Computed values

GGA-PBEsol predicts that an indium atom occupying a gallium lattice site (In_Ga) (site 2 of 2) in ordered Ga₀.₇₅Al₀.₂₅As (space group Pmm2) (substituted fraction x = 1/12) has a lattice constant a of 4.040 Å, a lattice constant b of 8.076 Å, a unit-cell parameter c of 5.713 Å, a mean distance between the dopant and its 4 nearest neighbours of 2.596 Å and a change in cell volume per atom of 1.261 %.
GGA-PBEsol gives ordered Mg₀.₂Cd₀.₈Se₀.₄Te₀.₆ (space group I-4m2) a lattice constant a of 4.490 Å, a unit-cell parameter c of 31.06 Å, a density ρ of 5.382 g/cm3, a ⟨d_NN⟩ of 2.712 Å and a minimum atomic pair distance r_min of 2.597 Å.
r²SCAN predicts that a gallium atom occupying a zinc lattice site (Ga_Zn) (site 4 of 6) in S2 Se1 Te3 Zn6 (space group P3m1) (5.56% Ga doping) has a lattice constant a of 4.127 Å, a unit-cell parameter c of 20.16 Å, a mean distance between the dopant and its 4 nearest neighbours of 2.646 Å and a change in cell volume per atom of 1.107 %.
PBE+D3(BJ) predicts that Mo2SSeTe2 (space group P3m1) has a lattice constant a of 3.348 Å and a unit-cell parameter c of 13.05 Å.